At the r2SCAN level, the BaSr<sub>7</sub>Ga<sub>4</sub>Nb<sub>4</sub>O<sub>24</sub> (110) surface (space group P-43m, no. 215) shows a surface energy of 1.38 J/m2.